{"formula": "Co", "sg": "P63/mmc", "case": "cleavage along a (0001) plane doped with Bi at Co sites, Bi areal density 4.78 nm⁻², i.e. 1 per 4 in-plane primitive cells, uncharged cell, interlayer spacing 1.98 Å at the cut", "xc": "r2SCAN+rVV10 on rescaled PBEsol geometries", "remark": "not checked against measurements", "W_sep(with Bi) − W_sep(pure) per Bi atom for rigid cleavage [eV]": -2.22, "ideal cleavage strength (rigid separation, estimated at the opening where the PBEsol stress peaks) [GPa]": 22.9, "estimated change in peak cohesive stress (σ_max − σ_max,pure)/σ_max,pure at the PBEsol peak-traction opening [%]": -37.8}